Calculated properties

[r²SCAN] beta-germanium nitride: average Bader volume of Ge = 8.5 Å^3, average Bader volume of N = 15.0 Å^3
[r²SCAN] Ti4Nb2Bi in C2: average Bader volume of Ti = 14.2 Å^3, average Bader volume of Nb = 22.0 Å^3, average Bader volume of Bi = 29.6 Å^3
[r2SCAN+U] Ni5SnO4(BO3)2 in Pnma: average Bader volume of Ni = 8.8 Å^3, average Bader volume of Sn = 9.7 Å^3, average Bader volume of B = 1.6 Å^3, average Bader volume of O = 11.8 Å^3
[r²SCAN] Ti2Rh5Pt in Pbam: average Bader volume of Ti = 8.8 Å^3, average Bader volume of Rh = 15.5 Å^3, average Bader volume of Pt = 17.8 Å^3
[r²SCAN] B2 ScCu in Pm-3m: average Bader volume of Sc = 11.6 Å^3, average Bader volume of Cu = 22.3 Å^3
[r²SCAN] La3Au3Al in C2/m: average Bader volume of La = 24.1 Å^3, average Bader volume of Au = 32.4 Å^3, average Bader volume of Al = 13.0 Å^3
[r2SCAN+rVV10] Ba4Te3Br2 in C2/m: average Bader volume of Ba = 29.9 Å^3, average Bader volume of Te = 59.1 Å^3, average Bader volume of Br = 44.3 Å^3
[r²SCAN] Rh2SnSb in Pmc21: average Bader volume of Rh = 18.3 Å^3, average Bader volume of Sn = 17.8 Å^3, average Bader volume of Sb = 19.8 Å^3
[r²SCAN] SrCa3Zn8 in R3m: average Bader volume of Sr = 19.1 Å^3, average Bader volume of Ca = 14.8 Å^3, average Bader volume of Zn = 22.5 Å^3
[r²SCAN] SrEuTcH6 in F-43m: average Bader volume of Sr = 17.8 Å^3, average Bader volume of Eu = 19.4 Å^3, average Bader volume of Tc = 16.9 Å^3, average Bader volume of H = 8.9 Å^3
[r2SCAN+rVV10] C13H12MnN8 in P-1: average Bader volume of Mn = 10.4 Å^3, average Bader volume of C = 10.5 Å^3, average Bader volume of N = 14.0 Å^3, average Bader volume of H = 6.2 Å^3
[r²SCAN] MgRuIn2 in Cmcm: average Bader volume of Mg = 6.8 Å^3, average Bader volume of Ru = 25.5 Å^3, average Bader volume of In = 23.0 Å^3
[r2SCAN+rVV10] phosphorus pentachloride in P4/n: average Bader volume of P = 6.4 Å^3, average Bader volume of Cl = 29.1 Å^3
[r²SCAN] AuSb2O6 in P42/mnm: average Bader volume of Au = 16.5 Å^3, average Bader volume of Sb = 9.4 Å^3, average Bader volume of O = 12.6 Å^3
[r²SCAN] Tb5Zr3Ni16As12 in P-62m: average Bader volume of Tb = 16.1 Å^3, average Bader volume of Zr = 13.1 Å^3, average Bader volume of Ni = 12.8 Å^3, average Bader volume of As = 18.4 Å^3
[r2SCAN+U] Sr2PbPuO6 in P21/c: average Bader volume of Sr = 17.2 Å^3, average Bader volume of Pb = 20.4 Å^3, average Bader volume of Pu = 13.9 Å^3, average Bader volume of O = 15.3 Å^3
[r²SCAN] La2Pd3PtSn4 in P-4m2: average Bader volume of La = 23.4 Å^3, average Bader volume of Pd = 22.6 Å^3, average Bader volume of Pt = 25.0 Å^3, average Bader volume of Sn = 22.0 Å^3
[r²SCAN] NbNiRuZn in F-43m: average Bader volume of Nb = 13.0 Å^3, average Bader volume of Ni = 13.1 Å^3, average Bader volume of Ru = 17.8 Å^3, average Bader volume of Zn = 11.7 Å^3
[r²SCAN] Ca5PdIn4 in P4/mmm: average Bader volume of Ca = 15.1 Å^3, average Bader volume of Pd = 33.8 Å^3, average Bader volume of In = 39.6 Å^3
[r²SCAN] FePd2Pt5 in I4/mmm: average Bader volume of Fe = 9.3 Å^3, average Bader volume of Pd = 14.3 Å^3, average Bader volume of Pt = 16.3 Å^3
[r²SCAN] CrMn3Rh12 in P4/mmm: average Bader volume of Cr = 9.4 Å^3, average Bader volume of Mn = 9.9 Å^3, average Bader volume of Rh = 15.0 Å^3
[r²SCAN] SrCuIn6 in P4/mmm: average Bader volume of Sr = 22.2 Å^3, average Bader volume of Cu = 17.7 Å^3, average Bader volume of In = 27.7 Å^3
[r2SCAN+rVV10] C5H5BrCuN3O2 in P21/c: average Bader volume of Cu = 13.2 Å^3, average Bader volume of C = 9.0 Å^3, average Bader volume of O = 17.3 Å^3, average Bader volume of N = 12.2 Å^3, average Bader volume of H = 4.8 Å^3, average Bader volume of Br = 32.8 Å^3
[r²SCAN] Ba2YPtO6 in Fm-3m: average Bader volume of Ba = 22.5 Å^3, average Bader volume of Y = 11.6 Å^3, average Bader volume of Pt = 11.4 Å^3, average Bader volume of O = 13.0 Å^3